Computed values

We ran r2SCAN on r2SCAN+rVV10 geometries on the reaction Si-O + H2 → Si-H + H-O of one molecule with one Si-O bond in glassy La₂Si₂O₇ (lowest identified by screening such bonds) (remark: barely checked against measurements; a learned potential made the glass; probably about 0.2 eV too low, to judge by coupled cluster on molecules; the search is unsure in glasses with a metal; the attacked bond doesn't fully break) and found that its energy of the transition state with respect to the separated reactants (free molecule and glass) is 1.34 eV.
When an additional Cl atom in a-Ru₇₂B₂₈ (one cell, maximum saddle on the easiest long-range path, surrounding Ru at 2.16, 2.16, 2.19, 2.67 Å, zero-point energy excluded) is calculated with PBEsol on rescaled r2SCAN geometries (remark: not checked against measurements; one hop may have a higher saddle; for H in metallic glasses such barriers are mostly above the measured ones; a learned potential made the glass), the E_a,perm (per atom, vs. Cl₂ gas) is 4.37 eV.
When substitutional I on the C site in β-SiC (q = +1, without phonon-carrier scattering) is calculated with r2SCAN + T-matrix and Boltzmann transport (remark: this method missed its lab check on dopants that give free carriers; the defect's scattering is probably a little low; may not be converged in the phonon mesh), the defect concentration n_d that lowers κ_L by 10% at 300 K is 2.7e+18 cm⁻³ and the defect concentration n_d that lowers κ_L by 50% at 300 K is 4.5e+19 cm⁻³.
When the reaction Cu* + dmpe(g) → Cu(dmpe)* (dmpe = 1,2-bis(dimethylphosphino)ethane) at a top Cu atom (originally bonded to 4 Cl) on (001)-oriented CuCl₂ surface (lateral cell area of 1.67 nm²) is calculated with rev-vdW-DF2//r2SCAN+rVV10 (remark: not checked against measurements; a lower magnetic state may exist; a state may be metastable; its electronic state is in doubt), the ligand uptake energy (negative = exothermic) is -2.05 eV.
We ran r2SCAN+rVV10 on wurtzite ZnS with Ca on 25% of the cation sites (stress-free, one quasi-random Zn36Ca12S48 cell, lowest unconstrained path found for polarization reversal in 48 formula units) and found that its volume per cation site (TS) is 43.29 Å3, its axial ratio c/a at the transition state is 1.562 and its calculated VBM–CBM gap (at the transition state) is 2.56 eV.
When a Hf atom (in C6H17HfN2O; bonded to 2 N and O, and to 3 O of the surface) of the adsorbed product of the step O-Hf(NEtMe)3* + H2O → O-Hf(NEtMe)2(OH)* + HNEtMe (earlier: Hf(NEtMe)4 binds at O-H and loses NEtMe as HNEtMe) on hydroxylated hexagonal La2O3(0001), with 10.0 OH per nm² (coverage 0.83 per nm²) is calculated with r2SCAN ΔSCF on r2SCAN+rVV10 geometries (remark: its lab check passed, but had no case like this; one of several forms of this termination; the surface is metastable, as it has a lower form; its calibration, in a metal, may not carry over; the product may have lower forms; a little less sure, as it converged slowly; less sure for a transition metal in a compound), the BE(Hf 4f7/2) relative to E_vac of the surface prior to adsorption (single-line experimental calibration) is 19.07 eV.
When an O atom (neighbours Ga at 1.86 Å (which has 4 O), Ga at 1.91 Å (4 O), In at 2.11 Å (5 O); 3.36 Å from the defect) at an O vacancy holding one H (charge +1; as H on metal; the missing O was bonded to 1 In and 2 Ga; nearest metals Ga at 1.8 Å, In at 1.9 Å, Ga at 2.8 Å, Ga at 3.3 Å and Ga at 3.4 Å) in In-Ga-Zn oxide (amorphous, 2:3:1 metal atomic ratio) is calculated with HSE06 ΔSCF on r2SCAN geometries (remark: not checked against measurements; a learned potential made the glass; without the cell's charged background, about 0.2 eV higher per unit of positive charge), the ΔE_B(O 1s) with respect to the pristine-film O average is 0.26 eV.
We ran HSE06 on r2SCAN geometries on F-43m InP containing 6.1×10²⁰ cm⁻³ of Tl_In defects (3.12% of In sites) (periodic doping, neutral charge state, lattice vectors held at pristine r2SCAN+rVV10 values, SOC off) (remark: not checked against measurements) and found that its rms electron–impurity matrix element times supercell volume at momentum transfer 0.93 Å⁻¹, 0.90 eV from the band edge is 68 eV Å³.
When substitutional Na on the Al site in AlN (charge +2, spin 1, about C3v symmetry, nucleus: Na with 4 N at 2.21 to 2.28 Å, part of the defect, 2.21 Å from the atom with the most spin) is calculated with PBEsol on HSE06 geometries (remark: the ground state is unsure; may be spin-contaminated; the isotropic part lacks core polarization), the ²³Na isotropic hyperfine coupling constant is 22.4 MHz and the ²³Na dipolar hyperfine coupling T (A∥ = a_iso + 2T) is -8.69 MHz.
When a free-standing (001) film of 6 cation layers cut from polar orthorhombic (Pca21) ZrO2 (polar axis c, 1×2 cell, with 2 × (OH⁻ added on the positive face and H⁺ added on the negative face), doped with 2 Nd for Zr and 1 O vacancy per 53 Å² cell, dopants in the outermost cation layer at the polarization's negative face) is calculated with r2SCAN+rVV10 (remark: not checked against measurements), the ΔE_sol for host + hexagonal Nd₂O₃ → Nd-doped host + monoclinic ZrO₂ is -0.536 eV per Nd.
When the gas-phase protolysis BBr3 + (CH3)3CNH2 → BBr2NHC(CH3)3 + HBr is calculated with transition-state theory with Eckart tunneling on ωB97M-V//ωB97X-D3(BJ) (remark: this method missed its lab check on rates; overstated, as the saddle lies below the reactants), the log10 of the fraction of collisions leading to reaction at 100 °C (high-pressure limit) is -3.5, the log10 of the fraction of collisions leading to reaction at 200 °C (high-pressure limit) is -4.1, the log10 of the fraction of collisions leading to reaction at 300 °C (high-pressure limit) is -4.5 and the log10 of the fraction of collisions leading to reaction at 400 °C (high-pressure limit) is -4.7.
We ran LAK on r2SCAN geometries on an O atom (bonded to 1 In, 1 Ga and 2 Zn; 3.88 Å from the defect) at an O vacancy (charge +2; the missing O was bonded to 2 Ga and 1 Zn; nearest metals Ga at 1.8 Å, Zn at 1.9 Å, Ga at 2.7 Å, In at 3.1 Å and Zn at 3.1 Å) in In-Ga-Zn oxide (amorphous, 1:3:6 metal atomic ratio) (remark: such values missed their lab check; a learned potential made the glass) and found that its ¹⁷O C_Q is 1.28 MHz.
We ran HISS on substitutional N on the O site in HfSiO₄ (space group #141) (net magnetization 1 μB (q = +4), 2 μB (q = +3)) (remark: it has rearranged away from the named sites; the same atoms are lower as another defect; one charge is never the lowest (negative U); the spin is unsure; one vibration describes it poorly; such values missed their lab check) and found that its effective phonon frequency ħΩ for charge state +4 in the +4/+3 configuration coordinate diagram is 63 meV, its S (q = +3, from the q = +4 geometry) is 8.0, its effective phonon frequency ħΩ for charge state +3 in the +4/+3 configuration coordinate diagram is 55 meV and its emission linewidth at 0 K for electron capture by the +4 charge state is 0.42 eV.
We ran LDA on PBEsol geometries on a random distribution of P on the Al sublattice of NiAl (space group #221) (defect-to-lattice-site ratio 2.8:100, corresponding to 6% of the aluminum positions) and found that its g(E_F), electronic density of states per atom at the Fermi level is 0.38 states/(eV atom).
We ran r2SCAN molecular dynamics on the recoil ejection of Hf from the surface of hydroxylated monoclinic HfO2(001), with 7.6 bridging OH per nm², then modified (OH replaced by F: 5.7 per nm²) (Hf kicked along the outward surface normal with 21.52 eV, bonded by 4 Hf-O and 2 Hf-F bonds, 1.16 Å beneath the topmost atom, 1.06 nm² supercell, T = 0 K, single trajectory) (remark: may be off, as the trajectory didn't conserve energy well) and found that its change in potential energy ΔU at t = 281.5 fs is 13.41 eV, its change in potential energy ΔU at t = 310 fs is 13.56 eV and its change in potential energy ΔU at t = 334 fs is 13.99 eV.
We ran RPBE on RuAl (CsCl prototype) with Ru replaced by Cu at the Σ5 [001](210) STGB (solute coverage of 0.84 nm⁻²) (remark: not checked against measurements; the solute's site lies off the boundary plane) and found that its E_seg at the most stable site vs. the same site type in bulk RuAl (negative if bound) is 0.00 eV.